Calculated properties

SnInZnS4 (space group Imma) / HSE06 / calculated Eg: 0.0 eV
Pt2BiLiO4 (space group P4/nmm) / HSE06 / calculated Eg: 1.2 eV
Ce2CaK3O6 (space group C2/m) / HSE06 / calculated Eg: 0.5 eV
AmAl4Pr3O12 (space group C2) / r2SCAN (remark: 4f levels left out) / calculated Eg: 0.3 eV
Cs4RbI5 (space group Immm) / HSE06 / calculated Eg: 5.0 eV
SnAuCu (space group I4/mmm) / r2SCAN / calculated Eg: 0.0 eV
CuPt-ordered Ga0.5Al0.5As / GW (G₀W₀@r2SCAN) / calculated Eg: 1.9 eV
Au2P2S6 (space group C2/m) / HSE06 / calculated Eg: 0.0 eV